DFT results

Crystal & System & Functional & Remark & Result \\
\hline
dissociation of adsorbed ZrF$_{4}$ into ZrF$_{3}$* and F* on Al-terminated ZrAl$_{3}$(110) (D0₂₃ structure) & - & rev-vdW-DF2 & this method puts whole depositions too far uphill & reaction energy with each species adsorbed separately 0.73 eV \\
conversion of surface-bound Al(CH$_{3}$)$_{3}$ and NiCl$_{2}$ into surface-bound Al(CH$_{3}$)$_{3}$Cl and NiCl on Ni(111) & - & optB88-vdW//rev-vdW-DF2 & this method puts whole depositions too far uphill; a bond is so stretched that an adsorbate may be little more than its pieces & reaction energy with each species adsorbed separately 0.27 eV \\
the reaction CH3OH* + I* → CH3O* + HI* on Mo(321) precovered with 5.4 I per nm² & 1.11 nm² cell & rev-vdW-DF2 & not checked against measurements & reaction energy with each species adsorbed separately 0.34 eV \\
the reaction HCOOH* → COOH* + H* on Rh(211) precovered with 1.7 (MeCp) per nm² & 1.78 nm² cell & RPBE//rev-vdW-DF2 & not checked against measurements; the layer has a lower arrangement that the search missed & reaction energy with each species adsorbed separately -0.89 eV \\
a-Si$_{3}$N$_{4}$ with coverages of 4.3 nm⁻² for F and 4.3 nm⁻² for NH & etch step (*N)SiF3 + CH3F(g) → *N(CH3) + SiF4(g) (CH3F breaking the last Si-N back bond; once the site has reacted with 2 HF), initial coordination shell of the reacting Si: 3 F at 1.57, 1.58 and 1.58 Å plus 1 N at 1.67 Å, scissile bond 1.67 Å, supercell area 1.16 nm² & HSE06-D3(BJ)//r2SCAN+rVV10 & not checked against measurements; its edge-sharing tetrahedra may be unusually reactive; one patch of a glass that a learned potential made; one site of one small amorphous model; the surface is metastable, as it has a lower form & ΔE (separated reactants → separated products) -0.56 eV; energy of the adsorbed products relative to the separated reactants -0.90 eV; desorption energy of the gas-phase product 0.34 eV \\
Si$_{0.5}$Ge$_{0.5}$(100)(2×1) with two H per dimer (one on each atom) & etch step H(g) → H (on the site's neighbour Ge), with the surface's Ge-Ge parted (the first reaction of H• near the Ge-Ge back bond of (*Ge)(*Si)(*SiH)GeH), near the site: one Ge that starts bonded to Si at 2.38, Ge at 2.44, Ge at 2.44 and Ge at 2.46 Å, 1.22 nm² cell & r2SCAN+rVV10 & not checked against measurements; one random arrangement of the alloy & E(product) − E(separated reactants) -1.04 eV \\
otherwise H-covered Ge(001)-2×1 & reaction Br* + H* → HBr(g) (recombinative desorption) at facing atoms of two dimer rows (Ge-Br and Sn-H), 2.56 nm² cell & r2SCAN+rVV10 & not checked against measurements; a state with two lone dangling bonds may have a lower, spin-polarized form & ΔE to the non-interacting products (reaction energy) 2.24 eV \\
the reaction Ni(tmeda)Cl2* + H* → Ni(tmeda)Cl* + HCl* on Ni/Si-terminated NiSi(010) (axes b < a < c) & tmeda: tetramethylethylenediamine & RPBE//rev-vdW-DF2 & this method puts whole depositions too far uphill; may include a sideways shift of the top layer, which this method favours & reaction energy with each species adsorbed separately 0.77 eV \\
the reaction CH3C(CH3)C(CH3)CH3* → CH3C(CH2)C(CH3)CH3* + H* on Al/Ru-terminated RuAl(110) & - & rev-vdW-DF2 & not checked against measurements & reaction energy with each species adsorbed separately -0.57 eV \\
OH-terminated amorphous InGaZnO$_{4}$ (6.9 OH/nm²) & reaction O-H* + O-SiH2I* → (O)2SiH2* + HI (later ligand exchange; following O-H* + SiH2I2 → O-SiH2I* + HI; the grafted Si is bonded to one O of the surface), in-plane supercell area 1.16 nm² & HSE06-D3(BJ)//r2SCAN+rVV10 & not checked against measurements; one patch of a glass that a learned potential made & ΔE to the non-interacting products (reaction energy) 0.52 eV; energy change of reaction up to the adsorbed products 0.01 eV; product desorption energy 0.51 eV \\
the reaction MoP* → Mo* + P* on Mo/N-terminated β-Mo2N(001) & - & optB88-vdW//rev-vdW-DF2 & this method puts whole depositions too far uphill & reaction energy with each species adsorbed separately 0.04 eV \\
the reaction AlH2* → AlH* + H* on Al-terminated Ni2Al3(10-11) & - & RPBE//rev-vdW-DF2 & this method puts whole depositions too far uphill & reaction energy with each species adsorbed separately -0.28 eV \\
cyclo[C(CH$_{2}$CH$_{3}$)(SiH$_{3}$)CHCHCHCH]* → EtCp* + SiH$_{3}$* on Co/Si-terminated CoSi$_{2}$(110) & - & optB88-vdW//rev-vdW-DF2 & not checked against measurements & reaction energy with each species adsorbed separately -0.66 eV \\
(0001) surface of GaN with three quarters of the topmost gallium atoms capped by OH and the remainder by H$_{2}$O & etch step *Ga + *OH + HF(g) + HF(g) → *Ga-F + HF(g) + H2O(g) (HF turning OH into H2O, with a second HF as the proton's relay), 1.05 nm² slab cell & r2SCAN+rVV10 & not checked against measurements; the polar slab has an unscreened field; the surface is metastable, as it has a lower form & ΔE$_{rxn}$ (separated reactants → separated products) -0.29 eV; ΔE$_{rxn}$ (separated reactants → separated products, most favourable site found) -0.35 eV; reaction energy before product desorption, relative to the separated reactants -1.39 eV; desorption energy of the two gaseous products together 1.09 eV \\
GaF$_{3}$ in the amorphous phase & ligand transfer F* + Hacac → acac* + HF, which hands acac to a top Ga atom (originally bonded to 5 F), 1.39 nm² slab cell & rev-vdW-DF2//r2SCAN+rVV10 & not checked against measurements; one site of one small amorphous model; other bonds change too; the product has a lower form & ΔE$_{rxn}$ (separated reactants → separated products) 0.09 eV; E$_{des}$ of the gaseous product 1.01 eV \\
Si(111) with a monolayer of H (one on each outermost Si atom) & etch step (*Si)3SiH + OH(g) → (*Si)3Si• + H2O(g) (OH• taking H), A$_{cell}$ = 1.15 nm² & RPBE//r2SCAN+rVV10 & not checked against measurements & ΔE (separated reactants → separated products) -1.86 eV; energy of the adsorbed products relative to the separated reactants -1.84 eV; desorption energy of the gas-phase product -0.02 eV \\
MoOI$_{4}$(ads) → MoOI$_{3}$(ads) + I(ads) on Si-terminated Mo$_{5}$Si$_{3}$(110) & - & r2SCAN+rVV10//rev-vdW-DF2 & this method puts whole depositions too far uphill & reaction energy with each species adsorbed separately -1.35 eV \\
the reaction Si3H8* → SiH3SiH2SiH2* + H* on Si-terminated Mo3Si(110) precovered with 8.9 Cl per nm² & 1.35 nm² cell & optB88-vdW//rev-vdW-DF2 & not checked against measurements; the surface itself rearranges; the layer rearranges into a higher form than its reference, and a lower one may exist; an adsorbed state may be short-lived & reaction energy with each species adsorbed separately 0.53 eV \\
*BH$_{3}$ → *BH$_{2}$ + *H on Ru(0001) predosed with oxygen to 11.8 atoms nm⁻² & slab cell with a surface area of 1.02 nm² & rev-vdW-DF2 & not checked against measurements & reaction energy with each species adsorbed separately -0.06 eV \\
the reaction SiI2OCH3* → SiIOCH3* + I* on Si-terminated ZrSi2(021) (axes c < a < b) & - & optB88-vdW//rev-vdW-DF2 & not checked against measurements & reaction energy with each species adsorbed separately -0.54 eV \\
organosilica glass (SiCOH) with Si:CH3 = 3:1 (model composition Si$_{30}$C$_{10}$O$_{55}$H$_{30}$) & reaction Si-CH3 + HBr → Si-Br + CH4 of one molecule with one Si-CH3 bond, one typical bond, r = 1.83 Å, θ(Si–C–X) = 110°/111°/111°, nearest neighbors of attacked Si: 3 O and 1 C, of leaving C: 3 H and 1 Si & r2SCAN+rVV10 & this method missed its lab check on reaction energies; the glass is a bond-switching model & energy change on reaction (starting from the free gas and the empty glass, by-product lost to the gas phase, negative if energetically favoured) -0.93 eV \\
reaction acac* → CH3CCHC(CH3)O* + O* on Al/Cu-terminated η2-CuAl(001) (axes b < c < a) & acac: acetylacetonate & RPBE//rev-vdW-DF2 & not checked against measurements & reaction energy with each species adsorbed separately -0.16 eV \\
SiH$_{3}$CH$_{3}$* → SiH$_{2}$CH$_{3}$* + H* on the Si-terminated NiSi$_{2}$(111) surface with 1.7 PF$_{3}$/nm² preadsorbed & slab cell with a surface area of 1.15 nm² & RPBE//rev-vdW-DF2 & not checked against measurements; an adsorbed state may be short-lived & reaction energy with each species adsorbed separately -0.70 eV \\
dissociation step HCp(ad) → Cp(ad) + H(ad) on the Si/Ti termination of Ti$_{5}$Si$_{3}$(0001) & - & optB88-vdW//rev-vdW-DF2 & not checked against measurements; the program warned about an electronic state & reaction energy with each species adsorbed separately -1.42 eV \\
surface reaction SiH$_{3}$CH$_{3}$_ad → SiH$_{2}$CH$_{3}$_ad + H_ad on Si-terminated TaSi$_{2}$(10$\bar{1}$2) in the presence of 7.9 coadsorbed Br per nm² & slab cell with a surface area of 1.53 nm² & rev-vdW-DF2 & not checked against measurements; the surface itself rearranges; an adsorbed state may be short-lived; the layer rearranges into a higher form than its reference, and a lower one may exist; the layer has a lower arrangement that the search missed; may include a further rebuilding of the surface & reaction energy with each species adsorbed separately 0.31 eV \\
the reaction AlH(CH3)2* → Al(CH3)2* + H* on Al/Ni-terminated NiAl(110) precovered with 1.2 iPr-amd per nm² & 1.64 nm² cell, iPr-amd: N,N'-diisopropylacetamidinate & optB88-vdW//rev-vdW-DF2 & this method puts whole depositions too far uphill & reaction energy with each species adsorbed separately -0.12 eV \\
AlN (10$\bar{1}$0) surface, otherwise clean & reaction Ga(CH3)2* + H* → GaCH3* + CH4(g) (elimination from an adsorbed fragment; the group's CH3 leaves with the other site's H) at two bonded surface atoms (Al-H and N-Ga(CH3)2), in-plane supercell area 1.23 nm² & rev-vdW-DF2//r2SCAN+rVV10 & not checked against measurements; the surface rearranged as it relaxed & ΔE to the non-interacting products (reaction energy) 0.71 eV; energy change of reaction up to the adsorbed products 0.42 eV; product desorption energy 0.29 eV \\
bare 4H-SiC(11$\bar{2}$0) surface & etch step Cl2(g) → 2 Cl (each on 1 Si) (Cl2 breaking its Cl-Cl bond), 1.07 nm² slab cell & HSE06-D3(BJ)//r2SCAN+rVV10 & not checked against measurements; the path was followed in a higher electronic state & E(product) − E(separated reactants) -4.27 eV \\
the reaction AlCl4* → AlCl3* + Cl* on Al/Cu-terminated θ-CuAl2(101) & - & r2SCAN+rVV10//rev-vdW-DF2 & this method puts whole depositions too far uphill & reaction energy with each species adsorbed separately -0.77 eV \\
bare TiN(100) & reaction Ti(OiPr)4 → Ti(OiPr)3* + OiPr* (dissociative adsorption), 1.16 nm² cell & r2SCAN+rVV10 & not checked against measurements; a structure isn't fully relaxed & energy of the product relative to the separated reactants -3.35 eV \\
hydrogenated amorphous carbon (a-C:H) with 36% H (modelled as C96H54) & reaction C=C + HBr → C(Br)-CH of one molecule with one C=C bond, lowest found in a search over such bonds & rev-vdW-DF2 on r2SCAN+rVV10 geometries & the same calculation in r2SCAN+rVV10 missed its lab check on reaction energies; the glass is a bond-switching model & reaction energy relative to the gas-phase molecule and the pristine glass (negative = exothermic) -1.71 eV \\
α-cristobalite SiO2(101) with 4.9 single silanols per nm² & reaction Sn-O-H* + SiH(NMe2)3 → Sn-O-SiH(NMe2)2* + HNMe2 (next cycle's ligand exchange; following O-H* + SnCl4 → O-SnCl3* + HCl and then O-SnCl3* + H2O → O-SnCl2(OH)* + HCl and then O-SnCl2(OH)* + H2O → O-SnCl(OH)2* + HCl and then O-SnCl(OH)2* + H2O → O-Sn(OH)3* + HCl; the grafted Sn is bonded to one O and one OH of the surface), 1.63 nm² cell & rev-vdW-DF2//r2SCAN+rVV10 & not checked against measurements; the starting surface has a lower form & ΔE$_{rxn}$ (separated reactants → separated products) -1.25 eV; ΔE$_{rxn}$ (separated reactants → separated products, best site found) -1.33 eV; ΔE (separated reactants → adsorbed products, before desorption) -1.96 eV; gaseous product desorption energy 0.70 eV \\